Calculated properties

- SrN₃Br (P2₁/m), cell parameters taken from SrN₃Cl: DFT-PBEsol calculated band gap 3.62 eV
- Sr₂MgS₃ (P3̄m1): DFT-PBEsol (remark: without LO-TO splitting) ω_max(Γ) 311 cm⁻¹
- Ag₃PS₄ (silver orthothiophosphate) (P4̄3m): DFT-r2SCAN E_form -0.23 eV per atom
- Hf₃AuCu₂ (P4/mmm): DFT-r2SCAN density of states within about 0.2 eV of the Fermi energy 1.077 states/eV per atom, Drude ħω_p (rms average over x, y and z) 3.428 eV, unscreened plasma energy in the basal plane 3.744 eV, Drude plasma energy ħω_p along the c axis 2.687 eV, bulk resistivity × MFP, directional mean 12.55 10⁻¹⁶ Ω m², ab-plane ρ × λ 10.28 10⁻¹⁶ Ω m²
- Hf₂Mo₃Pt (R3̄m): PET-OMAD-S (machine-learned potential) c44 89.94 GPa, VRH Poisson's ratio 0.305, longitudinal wave velocity of the polycrystalline aggregate 4.931 km/s, shear sound speed (polycrystalline) 2.611 km/s, θD^el 336.2 K
- NiCuIn (Imma): DFT (LDA) (remark: doubtful: it includes the strain energy of another functional's geometry) E_form 0.15 eV per atom
- InAlP2 (P-4m2), at 1.5 GPa: DFT-r2SCAN volume 22.6 A^3/atom
- Ir₇Cd (Fm3̄m): SCAN E_form 0.18 eV per atom
- Cs2K2Cd4As3P (Cm): DFT-PBEsol bulk modulus 29 GPa
- Pb₃MgSe₂Te₂ (R3m), cell parameters taken from Pb₃CdSe₂Te₂: DFT-r2SCAN (remark: without LO-TO splitting) ω_max(Γ) 207 cm⁻¹
- BaSrBi2S5 (Cm): DFT-HSE06 (remark: doubtful: it includes the strain energy of another functional's geometry) alloy formation enthalpy from the C2/m parent compounds Ba₂Bi₂S₅ and Sr₂Bi₂S₅ 2.229 meV per atom
- NaBi₂TaO₆ (R3): DFT-r2SCAN (remark: without LO-TO splitting) ω_max(Γ) 732 cm⁻¹
- VZr₂Se₆ (P3̄1m): PET-OMat-S (machine-learned potential) (remark: doubtful: it includes the strain energy of another functional's geometry) E_form -1.08 eV per atom
- BaCaBiAsO6 (R3): DFT-r2SCAN me* 0.42 m_0
- Cu2SiSe3 (Imm2), at 0.5 GPa: HSEsol (remark: doubtful) calculated smallest valence-to-conduction band gap at the same k-point 0.680 eV
- CsYIn₂Br₆ (R3), cell parameters taken from CsLaIn₂Br₆: HISS calculated smallest valence-to-conduction band gap at the same k-point 4.507 eV
- Ba₂BiSbO₆ (R3̄): DFT-r2SCAN static relative permittivity 30.7
- In3AlN2As2 (Cm): DFT-r2SCAN volume 21.5 A^3/atom
- Zn₂Sc₂Zr (I4/mmm): r2SCAN+SOC calculated band gap 0.00 eV
- cubic spinel cadmium indium oxide, -2.4% equibiaxial strain in (111): DD-RSH-CAM calculated smallest valence-to-conduction band gap at the same k-point 3.849 eV
- Hf₄AlPb (I422): r2SCAN+SOC volume 21.4 A^3/atom
- Re₂SSeTe₂ (P3m1): HSE06+D3(BJ) E_form -0.04 eV per atom
- SiGe (Iba2): DFT-r2SCAN (remark: metallic, and in good metals electrons carry most of the heat; the lattice part leaves out scattering by electrons, so may be too high) lowest ω_opt(Γ) (< 0 if imaginary) 111.4 cm⁻¹, mean κ_lat (T = 300 K) 19.62 W/(m·K), isotropic average of the lattice thermal conductivity tensor at room temperature in the absence of isotopic disorder 21.00 W/(m·K)
- HfTi2SiC4 (P3m1), +1.6% biaxial strain in the (0001) plane: r2SCAN+D3(BJ)-ATM (remark: doubtful) orientationally averaged electronic relative permittivity εr,∞ 14.19, direction-averaged n(0) 3.766
- Ca₂Rh₃In (R3̄m): r2SCAN+D3(BJ) volume 18.8 A^3/atom
- In₃Al₂N₂P₃ (R3m): DFT-PBEsol calculated band gap 0.00 eV
- SrCa₃S₄ (P4/mmm), +1.5% [110] uniaxial strain, lateral dimensions fixed: DFT-r2SCAN lowest ω_opt(Γ) (< 0 if imaginary) 74.75 cm⁻¹, orientationally averaged electronic relative permittivity εr,∞ 4.474, direction-averaged n(0) 2.115
- OsPt₅ (Cmmm): DFT-PBEsol bulk modulus 307 GPa
- Sc2GaAl2N5 (R-3m), on the lattice of Sc2InAl2N5: r2SCAN0 calculated band gap 2.78 eV
- Ta₃Nb₃C₄ (Amm2): DFT-PBEsol volume 11.8 A^3/atom
- InGa3Al3As7 (R3m): DFT-PBEsol E_form -0.33 eV per atom
- In2Ga2S3Se (Cm), +3% biaxial strain in the (100) plane: SevenNet-0+D3(BJ) (machine-learned potential) ΔE vs. the undeformed cell 13.17 meV per atom, mean biaxial stress (tension positive) 2.675 GPa